GGA-PBEsol gives AgCr4NiSe8 (space group F-43m) (remark: doubtful) a magnetic moment of 0.68 μB per atom.

GGA-PBEsol gives Ni5Ge (space group Cmmm) (on the lattice of Ni5Si) a magnetic moment of 0.03 μB per atom.

AM05 gives OsNaF₆ (space group R3̄) a magnetic moment of 0.38 μB per atom.

MS2 predicts that GaVF₆ (space group R3̄) ((0001) biaxial strain, ε = +0.75%) has a magnetic moment of 0.25 μB per atom.

r²SCAN predicts that Mg2EuAs2 (space group P-3m1) (-1.5% biaxial strain in the (0001) plane, other dimensions held) has a magnetic moment of 1.40 μB per atom.

HSE12 gives NdCd₂Mg (space group Fm3̄m) (remark: doubtful: the run may have ended in a false, metastable or unconverged electronic or spin state) a magnetic moment of 0.99 μB per atom.

GGA-PBEsol gives AuIrSc₄ (space group P4/mmm) (fixed Ti₄IrAu cell) a magnetic moment of 0.49 μB per atom.

r²SCAN gives AlFeMn₂ (space group P4/mmm) (remark: doubtful: it relaxed to a cell whose proportions differ from the given one's by over 8%) a magnetic moment of 2.29 μB per atom.

WC gives BaIr2Co (space group R3m) a magnetic moment of 0.50 μB per atom.

When unstrained NbCo2Al (L2_1, Fm-3m) is measured, the saturation moment per atom is 0.338 μB. rSCAN predicts that Heusler NbCo2Al (space group Fm-3m) (+0.8% biaxial strain in the (001) plane) has a magnetic moment of 0.50 μB per atom.

MS1 gives Al₂Cu₃Ti (space group P4/mmm) a magnetic moment of 0.14 μB per atom.

LDA predicts that MnIr (space group Pmma) has a magnetic moment of 0.00 μB per atom.

r²SCAN gives YMn2Pb2 (space group I4/mmm) (remark: not the ground state) a magnetic moment of 1.60 μB per atom.

HSE gives FeAg₂SiS₄ (space group Fmm2) a magnetic moment of 0.00 μB per atom.

LDA gives ZnIrBa₂O₆ (space group Fm3̄m) (remark: not the ground state) a magnetic moment of 0.19 μB per atom.

r²SCAN predicts that Co₅Ru (space group P6̄2m) has a magnetic moment of 1.68 μB per atom.

HSE gives Rh6CuNiAl4 (space group I4/mmm) a magnetic moment of 0.15 μB per atom.

HSE gives GaMn (space group Pm3̄m) a magnetic moment of 2.07 μB per atom.

PBEsol+SOC predicts that Pt₈CuCo (space group Cmmm) has a magnetic moment of 0.28 μB per atom.

WC gives Ba2ErBiO6 (space group Fm-3m) a magnetic moment of 0.30 μB per atom.

GGA-PBEsol predicts that HgMn₃Te₄ (space group Pm) (remark: not the ground state) has a magnetic moment of 1.84 μB per atom.

mBEEF predicts that OsHBr₆ (space group C2/m) (external pressure of 4 GPa) has a magnetic moment of 0.00 μB per atom.

AM05+U gives ScGd₃O (space group Pm3̄m) (remark: not the ground state) a magnetic moment of 4.44 μB per atom.

PBEsol+SOC predicts that Ag₃Ti₂ (space group C2/m) has a magnetic moment of 0.46 μB per atom.